compound; space group; theory; volume by a learned potential, on a structure that it relaxed and DFT didn't [Å³ per atom]; formation energy by a learned potential, on a structure that it relaxed and DFT didn't [eV per atom]; energy above rivals by a learned potential, on a structure that it relaxed and DFT didn't [meV per atom]; measured
Ti₅AlGe₃; P6₃/mcm; a learned potential, on a structure that the potential relaxed and DFT didn't; 15.61; -0.575; 78; -
LiLa₃Lu₂Si₂O₁₂; I4₁/acd; a learned potential, on a structure that the potential relaxed and DFT didn't; 13.39; -3.606; 58; -
Cd₃Ni₂O₆; R3̄c; a learned potential, on a structure that the potential relaxed and DFT didn't; 11.42; -1.097; 90; -
Sc₃RuBr₄; I4/m; a learned potential, on a structure that the potential relaxed and DFT didn't; 28.15; -1.427; 59; -
YTe₃; P1̄; a learned potential, on a structure that the potential relaxed and DFT didn't; 33.38; -0.936; 156; -
LiCa₂YS₄; Cmmm; a learned potential, on a structure that the potential relaxed and DFT didn't; 21.68; -2.302; 13; -
Ga₆MoO₁₂; C2/m; a learned potential, on a structure that the potential relaxed and DFT didn't; 10.83; -2.144; 64; -
Ca2C3; Pa-3; a learned potential, on a structure that the potential relaxed and DFT didn't; 16.48; -0.191; 47; -
W₂PdN; P6₃/mmc; a learned potential, on a structure that the potential relaxed and DFT didn't; 12.65; -0.057; 151; -
Ir2Ga2Si; P-4c2; a learned potential, on a structure that the potential relaxed and DFT didn't; 14.77; -0.530; 55; -
PbB₂O₄; Ama2; a learned potential, on a structure that the potential relaxed and DFT didn't; 9.74; -2.233; 96; PbB2O4 (phase not stated): formation enthalpy = -1556 kJ/mol (298 K)
Sc₃Ni₆Al₂; Im3̄m; a learned potential, on a structure that the potential relaxed and DFT didn't; 14.30; -0.598; 4; -
WFeB₆; Pmmn; a learned potential, on a structure that the potential relaxed and DFT didn't; 7.90; -0.087; 107; -
YH₃CO₅; P2₁; a learned potential, on a structure that the potential relaxed and DFT didn't; 8.97; -1.981; 63; -
Sc3NCl3; P21/m; a learned potential, on a structure that the potential relaxed and DFT didn't; 17.38; -1.969; 96; -
Ca₇Cu₈ZnO₁₆; P4mm; a learned potential, on a structure that the potential relaxed and DFT didn't; 11.47; -1.875; 66; -